Calculated properties

r2SCAN+rVV10//rev-vdW-DF2 predicts that CH3N(CH)CH2CN(CH)CH3 adsorbed on Al/Co-terminated CoAl(110) (remark: the same calculation in rev-vdW-DF2 missed its lab check; the slab's lower magnetic state isn't used) has a formation energy E_f with respect to gaseous CH₄, NH₃ and H₂ of 7.22 eV.
HISS predicts that nitrogen substituting for oxygen in amorphous indium zinc oxide with In:Zn = 1:5 (O site, pre-defect bonds 1.98/2.01 Å to Zn and 2.16/2.23 Å to In, EF = EC, vs. ½N₂ and ½O₂) (remark: a learned potential made the glass; not checked against measurements, and a related check on crystals missed; one site in one model) has an E_f (q = +1) of 5.87 eV and an E_f (q = -1) of 3.79 eV.
DD-PBE0 predicts that Cl on O's site in amorphous In-Zn oxide (In:Zn = 5:1) (at an O site originally bonded to Zn at 1.93 Å, In at 2.10 Å, In at 2.14 Å, Fermi level at the conduction band minimum, against ½Cl2 and ½O2) (remark: a learned potential made the glass; not checked against measurements; one site in one model; includes a lasting rearrangement of the glass) has an E_f (q = -1) of 3.07 eV.
RPBE//rev-vdW-DF2 predicts that SiOCH(CH₃)₂/C49-TiSi₂(021) (Si-terminated, a < c < b) (remark: the same calculation in rev-vdW-DF2 missed its lab check) has a formation energy with CH₄(g), H₂O(g), SiH₄(g) and H₂(g) as reference species of 1.67 eV.
r2SCAN+rVV10//rev-vdW-DF2 gives BO adsorbed on Al-terminated RuAl(100) (remark: the same calculation in rev-vdW-DF2 missed its lab check) a formation energy E_f with respect to gaseous BH₃, H₂O and H₂ of -1.90 eV.
DD-PBE0 gives nitrogen substituting for oxygen in amorphous gallium zinc oxide with Ga:Zn = 1:5 (O site originally coordinated by two Zn (1.88, 1.90 Å) and one Ga (1.98 Å), Fermi level at the CBM, referenced to ½N₂ and ½O₂) (remark: a learned potential made the glass; not checked against measurements, and a related check on crystals missed; one site in one model; includes a lasting rearrangement of the glass) an E_f (q = +1) of 5.59 eV and an E_f (q = -1) of 3.51 eV.
DFT-HSE06 predicts that an O-O dimer formed by self-trapped holes (peroxide, defect charge +2) in a-InGaZnO₄ at a reduced mass density of 4.75 g/cm³ (in the few-Å vicinity of a VBM O atom, initially threefold coordinated (Zn 1.92 Å, Zn 1.94 Å, In 2.12 Å), electron chemical potential at the CBM, w.r.t. the pristine film) (remark: a learned potential made the glass; not checked against measurements, and a related check on crystals missed; one site in one model; includes a lasting rearrangement of the glass) has an E_f (q = +2) of 3.58 eV.
RPBE//rev-vdW-DF2 gives COOH on the Sc/Si-terminated ScSi(010) surface (c < a < b setting) (remark: the same calculation in rev-vdW-DF2 missed its lab check; the program warned about an electronic state) a formation energy E_f with respect to gaseous H₂O, CH₄ and H₂ of 1.24 eV.
DD-PBE0 predicts that interstitial O in amorphous In-Ga-Zn oxide (In:Ga:Zn = 1:3:6) (at a site where it rests at charge 0 as a peroxide ion, with O bonded to Zn at 1.92 Å, Zn at 1.95 Å, Zn at 2.24 Å, and O bonded to Zn at 1.98 Å, Zn at 2.10 Å, Fermi level at the conduction band minimum, against ½O2) (remark: a learned potential made the glass; not checked against measurements, and a related check on crystals missed; a single hole may be bound too weakly; one site in one model; includes a lasting rearrangement of the glass) has an E_f (q = -1) of 0.15 eV.
DFT-HSE06 gives H interstitial in amorphous In-Ga-O (In:Ga = 3:1) (mean over 16 sites with 3 In around the hydroxyl's O, Fermi level at the conduction band minimum, against ½H2) (remark: a learned potential made the glass; not checked against measurements) an E_f (q = +1) of -0.93 eV.
DFT-r2SCAN predicts that the O-site F dopant in amorphous InGaZnO (In/Ga/Zn = 2/2/1) (threefold O site in the pristine host with Ga at 1.79 Å and In at 2.10 and 2.12 Å, EF = EC, ½F₂ and ½O₂ as references) (remark: a learned potential made the glass; not checked against measurements; one site in one model; in a larger cell the conduction band may take its electrons) has an E_f (q = -1) of 0.91 eV.
r2SCAN+rVV10//rev-vdW-DF2 gives COOH adsorbed on the Al/Ir-terminated IrAl(110) surface (remark: the same calculation in rev-vdW-DF2 missed its lab check) a formation energy E_f with respect to gaseous H₂O, CH₄ and H₂ of 0.91 eV.
RPBE//rev-vdW-DF2 gives CNH adsorbate on Al₃Ta(110), Al-terminated (remark: the same calculation in rev-vdW-DF2 missed its lab check) a formation energy E_f with respect to gaseous CH₄, NH₃ and H₂ of 2.98 eV.
r2SCAN+rVV10//rev-vdW-DF2 predicts that SiClCH3 adsorbed on Si-terminated CoSi2(111) (remark: the same calculation in rev-vdW-DF2 missed its lab check) has a formation energy with CH₄(g), SiH₄(g), HCl(g) and H₂(g) as reference species of -1.70 eV.
RPBE//rev-vdW-DF2 predicts that Ir(111) with adsorbed CH₃C(N)NC (remark: the same calculation in rev-vdW-DF2 missed its lab check) has a formation energy E_f with respect to gaseous CH₄, NH₃ and H₂ of 5.54 eV.
DFT-HSE06 predicts that a missing O atom near the interface of noncrystalline Al₂O₃ with the β-Ga₂O₃(2̄01) surface (1.0 Å into the amorphous Al2O3 from interface 2, at a site bonded to 3 Al, Fermi level at the VBM of β-Ga2O3, against O2 molecules) (remark: one site in one model; a lower structure may be missing; not checked against measurements) has an E_f (q = +2) of -2.59 eV.